DFT results

Crystal & Space group & Theory & Result \\
\hline
Na$_3$VO$_4$ & I-42m, no. 121 & HSE06 & computed band gap 5.22 eV \\
{Y$_6$Ca$_4$Lu$_2$}[Al$_4$Hf$_4$](Al$_{12}$)O$_{48}$ (dopant: Ce) & - & ΔSCF with PBEsol & emission energy 2.539 eV \\